| crystal | space group | case | functional | remark | Seebeck coefficient at 300 K (doping 1e+18 per cm³) [μV/K] | Seebeck coefficient at 300 K (doping 1e+19 per cm³) [μV/K] | Seebeck coefficient at 300 K (doping 1e+20 per cm³) [μV/K] | Seebeck coefficient at 300 K (doping 1e+21 per cm³) [μV/K] |
|---|---|---|---|---|---|---|---|---|
| Cu3VTe3Se | R3m, #160 | electrons | r²SCAN+SOC | The undoped crystal's own electrons and holes change the coefficient by 10 μV/K or more up to 10¹⁹ per cm³ at 600 K and up to 10²⁰ at 900 K, and the second set's often at heavier doping and lower temperature too. Those values, of which some even have their sign reversed, hang on the gap, and on giving electrons and holes the same relaxation time. r2SCAN usually makes a gap too narrow. HSE06 gives these bands a gap of 1.03 eV | -698 | -500 | -306 | -139 |
| AgAlSiTe4 | I-4, #82 | holes | r²SCAN+SOC | - | 417 | 242 | 131 | 67 |
| GeO | Pca21 | holes | HSE06+SOC | - | 501 | 305 | 124 | 28 |
| BaBi2O4 | C2/m, #12 | electrons | HSE06+SOC | - | -514 | -318 | -141 | -22 |